First-principles data

Formula, Case, Theory, Remark, Result
"2×1-reconstructed Ge(001), otherwise H-terminated", "reaction GeH2* → Ge* + H2(g) (elimination from an adsorbed fragment; the group's H leaves with one of its own H atoms) bridging the two atoms of one dimer (Ge and Ge), 2.56 nm² slab cell", r2SCAN+rVV10, the surface rearranged as it relaxed, "R(H-H) in the transition-state geometry, new bond 1.02 Å; transition-state interatomic distance of the Ge–H bond broken in the reaction, smaller of two values 1.72 Å; transition-state interatomic distance of the Ge–H bond broken in the reaction, larger of two values 1.82 Å; lower bound on the imaginary mode frequency at the first-order saddle point 765 cm-1"
clean Ge(001)-(2×1) apart from the reaction site, "reaction H* + H* → H2(g) (recombinative desorption) at facing atoms of two dimer rows (Ge-H and Sn-H), 2.56 nm² slab cell", r2SCAN+rVV10, -, "R(H-H) in the transition-state geometry, new bond 1.21 Å; TS bond length of the Ge–H bond that is cleaved 1.77 Å; TS bond length of the Sn–H bond that is cleaved 2.00 Å; lower bound on the imaginary mode frequency at the first-order saddle point 1284 cm-1"